Relaxed structures from a DFT study of the recoil ejection of HfCl from the surface of amorphous HfO2 with 6.7 OH per nm², then modified (OH replaced by Cl: 6.7 per nm²)

They can include metastable forms, forms that only their symmetry keeps from distorting, and reference structures, such as a clean host or a free molecule. Many lattices were held, and may come from another functional. Learned potentials proposed many of the starting structures, and made any amorphous part.

A slab (8 Cl, 6 H, 28 Hf and 55 O atoms), relaxed in r2SCAN with the first 49 atoms held:
97
Lattice="11.0452 0 0 -0.3012 10.8186 0 0 0 27.6" pbc="T T F"
H 3.936 6.808 2
O 4.147 7.473 2.655
H 0.503 1.544 3.021
H 2.618 3.776 3.005
O 1.034 0.885 3.479
O 1.971 3.436 3.627
H 6.892 8.544 3.691
O 1.544 9.102 3.87
O 9.528 8.735 4.066
Hf 3.057 7.979 4.209
H 4.377 10.627 4.22
O 2.018 6.307 4.3
O 4.565 9.685 4.311
O 6.901 8.257 4.61
Hf -0.088 9.996 4.559
O 10.165 4.413 4.75
Hf 2.333 1.742 4.914
O 4.261 1.958 4.916
Hf 1.026 4.792 4.981
H 6.879 6.044 4.958
O 9.872 0.572 5.287
O 6.962 5.309 5.578
O 7.571 2.533 5.751
Hf 8.725 8.243 5.782
O 1.72 0.124 5.932
Hf 5.617 9.168 6.042
O 1.548 3.061 6.13
Hf 8.717 4.309 6.109
O 3.958 7.954 6.117
Hf 5.618 2.347 6.356
O 9.403 6.454 6.389
O 10.53 9.066 6.431
O 5.564 0.263 6.567
Hf 8.797 1.012 6.78
O 7.66 9.826 6.836
O 0.983 5.385 6.872
O 5.046 4.194 6.951
O 6.887 7.56 6.973
O 9.74 2.813 7.215
Hf 6.206 5.764 7.69
O 1.466 8.172 7.661
Hf 0.733 10.249 7.7
Hf -0.152 6.857 7.828
Hf 0.517 3.438 7.92
O 7.726 4.499 7.956
O 4.279 2.079 8.061
O 6.846 1.814 8.203
Hf 3.387 7.977 8.179
O 5.192 9.052 8.168
O 9.978 0.183 8.252
O 0.989 1.473 8.316
O 4.163 6.149 8.362
Hf 5.228 0.347 8.638
O 10.31 5.095 8.643
O 2.819 10.208 8.564
O 9.347 8.078 8.73
Hf 7.327 8.687 8.722
Hf 4.048 3.942 8.829
O 2.095 4.076 9.239
O 6.722 6.856 9.392
O 6.7 10.439 9.504
Hf 7.441 3.189 9.582
O 5.802 4.347 9.612
O 0.454 9.841 9.738
Hf 10.77 1.071 9.993
O -0.012 3.156 10.024
O 0.395 6.936 9.995
O 8.841 1.774 10.223
O 2.921 8.166 10.272
O 4.47 0.245 10.552
Hf 10.327 5.129 10.623
Hf 9.992 8.552 10.629
Hf 2.335 10.194 10.609
O 3.817 2.881 10.759
O 8.319 4.702 10.763
O 7.862 8.626 10.828
O 1.67 1.164 10.899
O 6.483 1.847 10.922
Hf 7.896 0.238 11.122
Hf 1.806 3.202 11.177
Hf 7.474 6.543 11.2
O 9.527 10.473 11.223
Hf 2.092 6.734 11.442
O 3.597 5.52 11.531
O 9.459 6.795 11.581
O 0.979 5.053 11.714
Hf 4.808 1.696 11.953
Cl 0.711 8.758 12.473
O 6.161 6.4 12.602
Cl 10.849 2.51 12.74
Cl 3.127 10.719 13.124
Hf 4.667 5.384 13.249
Cl 6.44 10.803 13.241
Cl 6.209 3.405 13.306
Cl 3.038 3.176 13.522
Cl 2.938 7.161 13.761
Cl 4.888 5.461 15.616
